1. GePbCSn (space group P3m1): GGA-PBE average DOS within approximately ±0.2 eV of the Fermi level 0.449 states/eV per atom, mean Fermi speed 7.305 10⁵ m/s
2. HgCdO2 (space group No. 123), +1.6% isotropic strain within the (001) plane: PBE+D3(BJ) average DOS within approximately ±0.2 eV of the Fermi level 0.157 states/eV per atom, mean Fermi speed 3.797 10⁵ m/s
3. NbTiN2 (space group No. 123): LDA (VWN) average DOS within approximately ±0.2 eV of the Fermi level 0.432 states/eV per atom, mean Fermi speed 8.379 10⁵ m/s
4. In2PtLu (space group No. 123): WC average DOS within approximately ±0.2 eV of the Fermi level 0.537 states/eV per atom, mean Fermi speed 6.957 10⁵ m/s
5. SnPdPtSi (space group No. 26), biaxially strained by -1.5% in the (010) plane, cell otherwise fixed: GGA-PBEsol average DOS within approximately ±0.2 eV of the Fermi level 0.243 states/eV per atom, strain-induced change in total energy 7.808 meV/atom, average of the two in-plane principal stresses (tension taken as positive) -5.074 GPa
6. rock-salt AlSb (space group Fm-3m): GGA-PBEsol average DOS within approximately ±0.2 eV of the Fermi level 0.567 states/eV per atom, mean Fermi speed 8.942 10⁵ m/s, E − EZB 146.2 meV/atom
7. ZrHfC2 (space group No. 166), applied [1-100]–[11-20] shear of +1.12%: GGA-PBE average DOS within approximately ±0.2 eV of the Fermi level 0.147 states/eV per atom, strain-induced change in total energy 0.882 meV/atom, τ 1.953 GPa
8. Pb2OS (space group R-3m): DFT-LDA average DOS within approximately ±0.2 eV of the Fermi level 0.024 states/eV per atom
9. FeCo (space group No. 221), uniaxial strain ε = +1% along [111]: GGA-PBEsol average DOS within approximately ±0.2 eV of the Fermi level 0.751 states/eV per atom, spin polarization ratio near the Fermi energy -64.11 %, maximum spin magnetic moment on a single atom 2.693 μ_B, strain-induced change in total energy 1.096 meV/atom, tension-positive uniaxial stress 3.358 GPa; vs measured: unstrained Fe0.5Co0.5 (B2, Pm-3m): ordered moment 3 μB (for Fe, ordered alloy, approximate value, polarised neutron diffraction)
10. Cu3NbTi (space group No. 107), applied [110]–[001] shear of +0.75%: GGA-PBEsol average DOS within approximately ±0.2 eV of the Fermi level 0.606 states/eV per atom, spin polarization ratio near the Fermi energy 0.37 %, maximum spin magnetic moment on a single atom 0.186 μ_B, strain-induced change in total energy 0.194 meV/atom, τ 0.601 GPa
11. Hf3O (space group No. 167): GGA-PBE (remark: doubtful) average DOS within approximately ±0.2 eV of the Fermi level 0.316 states/eV per atom
12. PbSi2 (space group No. 12), +0.8% isotropic strain within the (001) plane: GGA-PBE average DOS within approximately ±0.2 eV of the Fermi level 0.089 states/eV per atom, strain-induced change in total energy 1.110 meV/atom, average of the two in-plane principal stresses (tension taken as positive) 0.834 GPa
13. NiPd (space group R-3m): GGA-PBE average DOS within approximately ±0.2 eV of the Fermi level 1.599 states/eV per atom, mean Fermi speed 2.829 10⁵ m/s, spin polarization ratio near the Fermi energy -77.69 %, maximum spin magnetic moment on a single atom 0.857 μ_B
14. ZrAl2 (zirconium dialuminide) (space group No. 70): GGA-PBEsol average DOS within approximately ±0.2 eV of the Fermi level 0.826 states/eV per atom
15. VAlTe4, ultrathin sheet: GGA-PBE (remark: not the ground state) average DOS within approximately ±0.2 eV of the Fermi level 0.572 states/eV per atom, spin polarization ratio near the Fermi energy 45.50 %, maximum spin magnetic moment on a single atom 1.054 μ_B
16. NbZrC (space group No. 10): GGA-PBE average DOS within approximately ±0.2 eV of the Fermi level 0.644 states/eV per atom
17. Ga4NPAs2 (space group No. 160): r2SCAN+D4 average DOS within approximately ±0.2 eV of the Fermi level 0.053 states/eV per atom
18. NbWS2Te2 (space group No. 187): DFT-LDA average DOS within approximately ±0.2 eV of the Fermi level 0.661 states/eV per atom
19. SbGa2BN4 (space group No. 8), at p = 5 GPa: GGA-PBE average DOS within approximately ±0.2 eV of the Fermi level 0.090 states/eV per atom
20. HgLi4GeO4 (space group No. 12): GGA-PBEsol average DOS within approximately ±0.2 eV of the Fermi level 0.168 states/eV per atom
21. InCu2Ag3 (space group No. 187): DFT-LDA (remark: doubtful) average DOS within approximately ±0.2 eV of the Fermi level 0.255 states/eV per atom
22. Cd5Al3 (space group Amm2), -0.5% biaxial strain in the (001) plane: DFT-LDA average DOS within approximately ±0.2 eV of the Fermi level 0.358 states/eV per atom
23. ScGe2InTe5 (space group No. 156), at p = 4 GPa: GGA-PBE average DOS within approximately ±0.2 eV of the Fermi level 0.413 states/eV per atom
24. Al4Ag (space group No. 187), -2% isotropic strain within the (11-20) plane: GGA-PBEsol average DOS within approximately ±0.2 eV of the Fermi level 0.376 states/eV per atom, strain-induced change in total energy 6.755 meV/atom, average of the two in-plane principal stresses (tension taken as positive) -3.190 GPa
25. Pd2PtZrSi4 (space group No. 6), at p = 8 GPa: GGA-PBEsol average DOS within approximately ±0.2 eV of the Fermi level 0.302 states/eV per atom
26. B2 TiPt (space group Pm-3m), at 3 GPa: GGA-PBEsol average DOS within approximately ±0.2 eV of the Fermi level 1.375 states/eV per atom, mean Fermi speed 4.032 10⁵ m/s
27. ScTe2Sb3Se (space group No. 160): vdW-DF-C09 (remark: doubtful) average DOS within approximately ±0.2 eV of the Fermi level 0.156 states/eV per atom
28. HfNb (space group Cm): GGA-PBEsol average DOS within approximately ±0.2 eV of the Fermi level 1.450 states/eV per atom
29. Sn2TaHfS8, ultrathin sheet: DFT-LDA average DOS within approximately ±0.2 eV of the Fermi level 0.140 states/eV per atom
30. WNbS2Se2, ultrathin sheet: rSCAN average DOS within approximately ±0.2 eV of the Fermi level 0.561 states/eV per atom
31. face-centered cubic lanthanum: GGA-PBEsol average DOS within approximately ±0.2 eV of the Fermi level 1.855 states/eV per atom, mean Fermi speed 4.343 10⁵ m/s, energy relative to hcp -34.30 meV/atom
32. In2O (indium suboxide) (space group No. 224): GGA-PBEsol average DOS within approximately ±0.2 eV of the Fermi level 0.526 states/eV per atom, elastic constant C11 74.05 GPa, elastic constant C12 48.49 GPa, elastic constant C44 -11.79 GPa